Simulation summary

* oxygen-vacancy–chlorine complex near the interface of m-HfO2(001) grown on a-SiO2, within monoclinic HfO2, 0.7 Å away from interface no. 1: HISS (remark: one site in one model; shallow levels aren't counted; the defect moves or rebonds away from this site) stable charge state with the Fermi level at the VBM of monoclinic HfO2 1 e, most stable charge state with the Fermi level at the conduction-band minimum of monoclinic HfO2 -1 e